{"compound": "Ba3Y2O6", "space_group": "I4/mmm", "method": "HSE06", "calculated minimum direct band gap [eV]": 3.99}
{"compound": "BaZn₃O₄", "space_group": "#152", "method": "HSE06", "calculated minimum direct band gap [eV]": 3.10, "calculated band gap in the presence of spin-orbit coupling [eV]": 3.09}
{"compound": "MnHfW₃O₁₂", "space_group": "#148", "method": "HSE06", "calculated minimum direct band gap [eV]": 4.15, "crystallographic density Dx [g/cc]": 4.85, "E_compound − E_competing phases [meV/atom]": -7}
{"compound": "ordered Hf₀.₅Zr₀.₅OsIrAl", "space_group": "#115", "method": "HSE06", "calculated minimum direct band gap [eV]": 1.03, "calculated band gap in the presence of spin-orbit coupling [eV]": 0.79}
{"compound": "Cs₂MgGeTe₂Se₂", "space_group": "#5", "method": "HSE06+D3", "calculated minimum direct band gap [eV]": 2.54, "calculated band gap in the presence of spin-orbit coupling [eV]": 2.35, "crystallographic density Dx [g/cc]": 4.50, "E_compound − E_competing phases [meV/atom]": 47}
{"compound": "Ca₃Y₄F₁₈", "space_group": "#217", "method": "HSE06", "calculated minimum direct band gap [eV]": 9.86}
{"compound": "ZnGa₂Se₂S₂", "space_group": "#5", "method": "HSE06", "calculated minimum direct band gap [eV]": 2.74, "calculated band gap in the presence of spin-orbit coupling [eV]": 2.68}
{"compound": "Mg2Mo3O8", "space_group": "P63mc", "method": "r2SCAN", "calculated minimum direct band gap [eV]": 1.99}
{"compound": "AlWO₄", "space_group": "#14", "method": "r²SCAN+U", "calculated minimum direct band gap [eV]": 1.78, "calculated band gap in the presence of spin-orbit coupling [eV]": 1.62}
{"compound": "NbMoTcS6", "space_group": "P63/m", "method": "r²SCAN+rVV10", "calculated minimum direct band gap [eV]": 0.77}
{"compound": "AuInO2", "space_group": "R-3m", "method": "HSE06", "calculated minimum direct band gap [eV]": 2.52, "calculated band gap in the presence of spin-orbit coupling [eV]": 0.96}
{"compound": "corundum-type In₂O₃", "method": "HSE06", "calculated minimum direct band gap [eV]": 2.78, "calculated band gap in the presence of spin-orbit coupling [eV]": 2.78, "crystallographic density Dx [g/cc]": 7.27, "E_compound − E_competing phases [meV/atom]": 26, "observed": "optical gap 3.7 eV (corundum (α)), density 7.311 g/cm³ (hexagonal); In2O3 (cubic, Ia-3): band gap 2.8 eV"}
{"compound": "Ba₃AgWO₆F", "space_group": "#4", "method": "HSE06", "calculated minimum direct band gap [eV]": 3.71, "calculated band gap in the presence of spin-orbit coupling [eV]": 3.59}
{"compound": "ZnIn₂GeN₄", "space_group": "#82", "method": "HSE06", "calculated minimum direct band gap [eV]": 1.51, "calculated band gap in the presence of spin-orbit coupling [eV]": 1.51}
{"compound": "ordered BeSn₀.₅Si₀.₅As₂", "space_group": "#82", "method": "HSE06", "calculated minimum direct band gap [eV]": 1.67, "calculated band gap in the presence of spin-orbit coupling [eV]": 1.19}
{"compound": "Sr₂₁B₆N₂₀", "space_group": "#6", "method": "r2SCAN", "calculated minimum direct band gap [eV]": 0.12}